When the band of the bend of OH bonded to Si (mixed with the Si-O stretch of OH bonded to Si; motion of the slab's own bonds; the higher in wavenumber of 2 such; 2 modes per cell) at the reacting site before the step O-SiMe3* + HfCl4 → O-HfCl3* + SiMe3Cl (earlier: SiMe3(NMe2) binds at O-H and loses NMe2 as HNMe2) on SiO₂(101) (α-cristobalite, 4.9 single silanols/nm²) (A_cell = 1.6 nm²) is calculated with DFT-PBEsol (remark: not checked against measurements; rough, from few k-points), the infrared intensity (per cell, summed over both in-plane directions) is 230 km/mol.